DFT results

formula & symmetry & functional & remark & energy relative to the composition-weighted average of Mg$_{2}$ZnSe$_{3}$ and Cd$_{2}$ZnSe$_{3}$ in their Cc forms [meV per atom] \\
\hline
MgCdZnSe3 & P1 & HSE06 & doubtful: it includes the strain energy of another functional's geometry & -0.225 \\